Calculations on Rh2CuV (Fm-3m) (on the lattice of Rh2CuPb) with r²SCAN yield a mean distance to the nearest neighbour of 2.711 Å and a mean distance from the V site to its 8 nearest neighbours of 2.711 Å.
With r²SCAN, we obtain for SrMg3O4 (Cmmm) (on the lattice of CaMg3O4) a mean distance to the nearest neighbour of 2.120 Å and a mean distance from the Sr site to its 6 nearest neighbours of 2.326 Å.